Computed values

Calculations on Cu on In's site in InAl3P4 (P-43m) (an ordered alloy) with HSE06 yield a nearest-neighbour Cu–P distance, charge state -2 of 2.32 Å and a copper displacement from the lattice site in the -2 charge state of 0.00 Å.